Computed values

At the LAK level, Si_Ti in the TiN(001)/m-HfO$_2$(010)/TiN(001) stack with 3.7 excess O per nm² (electrode termination layer at interface 1, bonded to 5 N and 1 O atoms, sheet density 9.4×10¹³/cm²) (remark: one site in one model; only its sign was checked against measurements) shows a shift of the electron barrier (positive if the effective work function rises) of -0.08 eV.
According to LAK, an O vacancy in a stack of amorphous ZrO2 between TiN(001) electrodes with 5.2 more O per nm² (4.1 Å from the electrode's outer plane at interface 1, in the amorphous ZrO2, at a site bonded to 3 Zr, 8.6×10¹³ per cm²) (remark: one site in one model; only metastable here; includes a wider rearrangement of the stack; only its sign was checked against measurements) has a shift of the electron barrier (positive if the effective work function rises) of -0.26 eV.